bare (001) surface of monoclinic HfO2, F atom (bonded to C) of intact adsorbed CHF3, coverage 0.95 per nm² by HSE06 ΔSCF on r²SCAN+rVV10 geometries (remark: its lab check passed, but had no case like this; the surface is metastable, as it has a lower form; a bond of the surface opens) => core-level F 1s binding energy (from the vacuum level of the adsorbate-free surface, calibrated to one measured line) 695.21 eV
Ni atom dissolved interstitially in amorphous As2Se3, mean over cells' lowest sites by r²SCAN+rVV10 on r²SCAN geometries (remark: not checked against measurements; a learned potential made the glass; the guest binds to a flaw of the glass in some cells; charge or spin leaves the guest in some cells; inside a band) => transition level above valence band (+3/+2) -0.13 eV
SiO2 on Si(111), Si atom (bonded to 4 Si at 2.33 to 2.36 Å; 2.6 Å from the defect's centre; 7.9 Å into the Si from the other interface) at interstitial H (charge -1; 8.5 Å into the Si from the interface) in a stack by HSE06 hybrid DFT (remark: one small model of the interface) => intrinsic-atomic-orbital (IAO) charge of Si (ground state) -0.01 e
Si0.5Ge0.5(100) fully covered by OH–Si–Ge–H dimers, with the adsorbates on alternating sides of the row, etch step (*GeH)(*Si)2Si(OH) + HF(g) + H2O(g) → (*GeH)(*Si)SiF(OH) + *SiH + H2O(g) (HF breaking the Si-Si back bond, with H2O as the proton's relay), at the Si that starts bonded to O at 1.66, Si at 2.35, Si at 2.36 and Ge at 2.47 Å, whose 2.35 Å bond breaks, 1.22 nm² cell by HSE06-D3(BJ)//r²SCAN+rVV10 with a ωB97M-V cluster correction (remark: not checked against measurements; one random arrangement of the alloy; other bonds change too) => reaction energy (from the separated reactants to the separated products) -0.84 eV, reaction energy (from the separated reactants to the adsorbed products, before desorption) -1.30 eV
α-Al2O3 (R-3c), Ge on Al's site next to La on Al's site, in its lowest form at each charge by HSE06 hybrid DFT (remark: not checked against measurements) => change in formation energy at a hydrostatic volume change of -1.5% (charge -1, Fermi level at the valence band top) 704 meV, change in formation energy at a hydrostatic volume change of +1.5% (charge -1, Fermi level at the valence band top) -691 meV, change in formation energy at -2% biaxial strain in the (001) plane (charge -1, Fermi level at the valence band top) 1980 meV, change in formation energy at +2% biaxial strain in the (001) plane (charge -1, Fermi level at the valence band top) -2094 meV, change in formation energy at -1% strain under uniaxial stress along [100] in the most favourable orientation (charge -1, Fermi level at the valence band top) 305 meV, change in formation energy at +1% strain under uniaxial stress along [100] in the most favourable orientation (charge -1, Fermi level at the valence band top) -402 meV
amorphous Ga-Zn oxide (Ga:Zn = 1:1), O atom (bonded to 1 Ga and 2 Zn; 2.68 Å from the defect) at interstitial H (charge -1; as H on metal; nearest metals Ga at 1.6 Å, Zn at 1.7 Å, Zn at 2.7 Å, Ga at 2.7 Å and Ga at 3.2 Å) by HSE06 on r²SCAN geometries (remark: such values missed their lab check; a learned potential made the glass; usually not the lowest form at this charge; includes a lasting rearrangement of the glass) => quadrupole coupling C_Q of ¹⁷O 4.56 MHz
elementary step AlH(CH3)2* → Al(CH3)2* + H* on the EtCp-precovered (2.5 per nm²) Al-terminated RuAl(100) surface, 1.61 nm² cell by harmonic transition-state theory on r²SCAN+rVV10//rev-vdW-DF2 (remark: the same calculation in rev-vdW-DF2 missed its lab check on clean surfaces' barriers; the layer rearranges into a higher form than its reference, and a lower one may exist; an adsorbed state may be short-lived; the search may have missed a lower arrangement of the layer) => log10 of the backward rate constant in s⁻¹ (300 °C, per site at unit coverages) 11.1
periclase (magnesia), substitutional carbon on the oxygen site, net spin 3 μB at charge +1 and 2 μB at charge 0 by DD-r²SCAN => mass-weighted displacement ΔQ between the charge states (+1/0) 1.44 amu^½ Å, largest displacement of an atom between the charge states (+1/0) 0.09 Å